Calculated properties

SOGGA gives Al5PAsSb3 (010) (Imm2) (8.4 Å film) an ionization potential (IP) of 4.76 eV.
vdW-DF-cx predicts that NaAlF4 (110) (Cmcm) (3.5 Å film) has an ionization potential (IP) of 8.13 eV.
DFT-r2SCAN gives InGa2Sb3 (110) (Cmc2_1) (8.6 Å film) an ionization potential (IP) of 4.92 eV.
HSEsol predicts that K5AuI4 (001) (I4/mmm) (17.3 Å film) has an ionization potential (IP) of 5.50 eV.
DFT-HSE06 gives orthorhombic CaZrO3 (001) (11.1 Å film) an ionization potential (IP) of 6.87 eV.
DFT-r2SCAN predicts that a 2D sheet of Hf3TiSe8 has an ionization potential (IP) of 5.78 eV.
DFT-r2SCAN predicts that Ga3P2As (010) (Cc) (5.8 Å film) has an ionization potential (IP) of 5.55 eV.
HSE12s predicts that AuBiTe (001) (P2_13) (6.9 Å film) has an ionization potential (IP) of 4.89 eV.
DFT-PBEsol predicts that SrTlO2Br (010) (P2_1/m) (4.4 Å film) has an ionization potential (IP) of 5.81 eV.
mBEEF gives Na2AgCl3 (100) (Immm) (7.9 Å film) an ionization potential (IP) of 6.03 eV.
r2SCAN+D3(BJ)-ATM predicts that Ca2ZnO3 (010) (Immm) (14.0 Å film) has an ionization potential (IP) of 4.33 eV.
DFT-r2SCAN gives a 2D sheet of Ti2VSn2S10 (C2/m) (1 layer) an ionization potential (IP) of 6.49 eV.
r2SCAN+D3(BJ) gives a 2D sheet of YbOBr (P4/nmm) (1 layer) (remark: 4f levels left out) an ionization potential (IP) of 7.58 eV.
MS0 predicts that the (010) surface of Al2Si2O7 (P21/c) (4.7 Å film) has an ionization potential (IP) of 7.61 eV.
HISS gives CsTlZn2Sb2 (11-20) (P-3m1) (9.0 Å film) an ionization potential (IP) of 3.98 eV.
DFT-HSE06 gives MgPb2Sn2S5 (11-20) (R3m) (4.0 Å film) an ionization potential (IP) of 5.32 eV.
DFT-HSE06 predicts that InAl3PAs3 (11-20) (R3m) (8.1 Å film) has an ionization potential (IP) of 5.84 eV.
DFT-HSE06 predicts that PbSnO3 (11-20) (R-3c) (8.7 Å film) has an ionization potential (IP) of 6.24 eV.
DFT-HSE06 gives the (11-20) surface of Hg2Zn3SeTe4 (R3m) (4.4 Å film) an ionization potential (IP) of 5.82 eV.
r2SCAN+D4 predicts that the (100) surface of Cu2O (Cmcm) (7.4 Å film) has an ionization potential (IP) of 5.37 eV. Measurements on Cu2O (Pn-3m) find an ionisation energy of 5.15 eV (photoemission threshold).
DFT-PBEsol predicts that a sheet of VCdI4 has an ionization potential (IP) of 4.63 eV.
DFT-r2SCAN predicts that BaGeP2 (110) (I-42d) (20.3 Å film) has an ionization potential (IP) of 3.84 eV.
DFT-PBEsol gives In2AlN2As (100) (Imm2) (5.5 Å film) an ionization potential (IP) of 5.19 eV.
r2SCAN+rVV10+SOC gives Ge4Si (001) (I4_1/amd) (14.0 Å film, hydrogen-capped) an ionization potential (IP) of 4.67 eV.